Task: estimate the DFT (PBEsol) result for a Ti_Ta center in AgTaO₃ (silver tantalum oxide) (No. 167) (1/8 substitution).
Answer: substitution energy E_sub 1.43 eV

Task: estimate the MACE-MPA-0 (machine-learned potential) result for a Cl_O center (site 2 of 4) in Sr₃Hf₂TaO₉ (strontium hafnium tantalum oxide) (No. 123) (1/18 substitution).
Answer: substitution energy E_sub 4.63 eV

Task: estimate the optB88-vdW result for an In_Ge center (site 2 of 2) in GeSi₄ (No. 8) (1/6 substitution) (remark: doubtful: it includes the strain energy of another functional's geometry).
Answer: substitution energy E_sub 1.26 eV

Q: What does r2SCAN+rVV10 give for Sb substituting for Sn in TaSnS3Se (Pm) (1 in 4) (remark: doubtful: it includes the strain energy of another functional's geometry)?
A: The substitution energy E_sub is 0.40 eV.

Q: What does DFT (r2SCAN) give for an Al_Si center (6-fold site) in SnSi₃O₈ (No. 71) (1/12 substitution)?
A: The substitution energy E_sub is 0.68 eV.

Task: estimate the DFT (r2SCAN) result for P substituting for Si (next to 4 Si) in GeSi2 (P3m1) (1 in 16).
Answer: substitution energy E_sub 0.40 eV

Q: What does DFT-LDA give for C substituting for N (site 1 of 2) in beta-Cr2N (P-31m) (1 in 9) (remark: doubtful: it includes the strain energy of another functional's geometry)?
A: The substitution energy E_sub is 2.06 eV.

Task: estimate the PBE+D3(BJ) result for Hf substituting for Ti (site 2 of 2) in LiTi3S6 (P-3m1) (1 in 9).
Answer: substitution energy E_sub -0.62 eV

Task: estimate the PBE+D3(BJ) result for an As_S center (next to 3 In) in GaInSSe (No. 156) (1/8 substitution).
Answer: substitution energy E_sub 2.07 eV

Task: estimate the SCAN result for a Cd_Zn center in Hg₂ZnTe₃ (mercury zinc telluride) (No. 8) (1/5 substitution) (remark: doubtful: it includes the strain energy of another functional's geometry).
Answer: substitution energy E_sub -0.02 eV

Task: estimate the SevenNet-l3i5 (machine-learned potential) result for a F_O center in alpha-SnO (1/16 substitution) (remark: doubtful: it includes the strain energy of another functional's geometry).
Answer: substitution energy E_sub -0.26 eV

Q: What does PET-OMat-S (machine-learned potential) give for a Ga_Ge center in a sheet of GeSb₂Te₄ (1/4 substitution)?
A: The substitution energy E_sub is -0.33 eV.

Task: estimate the SevenNet-l3i5 (machine-learned potential) result for a N_O center (6-fold site) in Sr₂HfZrO₆ (strontium hafnium zirconium oxide) (No. 87) (1/24 substitution).
Answer: substitution energy E_sub 5.03 eV

Q: What does DFT (PBE) give for Mn substituting for Cu in Mg2AgCuSb2 (R3m) (1 in 4)?
A: The substitution energy E_sub is 0.61 eV.

Q: What does PET-OMat-S (machine-learned potential) give for a Ba_Ca center in CaPtSi₃ (calcium platinum silicide) (No. 107) (1/5 substitution)?
A: The substitution energy E_sub is 0.41 eV.

Q: What does SevenNet-l3i5 (machine-learned potential) give for a Ta_Zr center (site 2 of 3) in Zr₃HfCN₃ (No. 160) (1/12 substitution)?
A: The substitution energy E_sub is 1.01 eV.

Q: What does DFT (PBEsol) give for Sb substituting for Mn (site 2 of 2) in Ca2Mn3O8 (C2/m) (1 in 6) (remark: doubtful)?
A: The substitution energy E_sub is 1.44 eV.

Task: estimate the SevenNet-0 (machine-learned potential) result for Al substituting for Zn in Mg3ZnO4 (P2/m) (1 in 4).
Answer: substitution energy E_sub -1.30 eV

Q: What does DFT (r2SCAN) give for Ag substituting for Pt in Mo6IrPt (Pm-3) (1 in 4) (remark: doubtful: it includes the strain energy of another functional's geometry)?
A: The substitution energy E_sub is 2.11 eV.

Q: What does DFT (PBEsol) give for In substituting for Au in hcp Au (P63/mmc) (1 in 36)?
A: The substitution energy E_sub is -0.86 eV.

Task: estimate the PET-OMat-S (machine-learned potential) result for a Cd_Ag center (site 2 of 2) in ε-SnAg₃ (No. 59) (1/24 substitution).
Answer: substitution energy E_sub 0.07 eV

Q: What does PET-MAD-S 1.6 (machine-learned potential) give for a N_C center in zincblende TaC (1/16 substitution)?
A: The substitution energy E_sub is -1.50 eV.

Task: estimate the PET-MAD-S 1.6 (machine-learned potential) result for a Pb_Al center in intermetallic Li₂AgAl (No. 216) (1/8 substitution).
Answer: substitution energy E_sub -0.20 eV

Task: estimate the PET-MAD-S 1.6+D3(BJ) (machine-learned potential) result for a Hg_In center in InP (indium phosphide) (1/16 substitution).
Answer: substitution energy E_sub 1.28 eV

Task: estimate the DFT-LDA result for an As_Te center in HgZnSTe (No. 25) (1/8 substitution).
Answer: substitution energy E_sub 0.76 eV

Q: What does DFT (PBEsol) give for Sb substituting for Ge (next to 1 Pb and 3 Si) in PbSiGe2 (R3m) (1 in 14) (remark: doubtful: it includes the strain energy of another functional's geometry)?
A: The substitution energy E_sub is 0.36 eV.

Task: estimate the PBE+D3(BJ) result for a Sb_Se center (site 2 of 4) in 4Hc-TaSe₂ (1/24 substitution).
Answer: substitution energy E_sub 1.87 eV

Task: estimate the DFT (PBE) result for a Mo_Ti center in Hf₂TiC₃ (hafnium titanium carbide) (No. 10) (1/4 substitution) (remark: doubtful: it includes the strain energy of another functional's geometry).
Answer: substitution energy E_sub 1.40 eV

Q: What does r2SCAN+rVV10 give for an O_N center in YN (yttrium nitride) (No. 194) (1/24 substitution) (remark: doubtful: it includes the strain energy of another functional's geometry)?
A: The substitution energy E_sub is -2.86 eV.

Q: What does DFT (r2SCAN) give for an I_S center (next to 1 Cd and 3 Hg) in CdHgS₂ (cadmium mercury sulfide) (No. 160) (1/14 substitution)?
A: The substitution energy E_sub is 0.50 eV.

Task: estimate the DFT (PBE) result for Bi substituting for Y in NaYS2 (R-3m) (1 in 7).
Answer: substitution energy E_sub 4.47 eV

Q: What does DFT (PBEsol) give for a Sb_Sn center in CdTi₂SnO₆ (cadmium titanium tin oxide) (No. 146) (1/4 substitution)?
A: The substitution energy E_sub is 1.37 eV.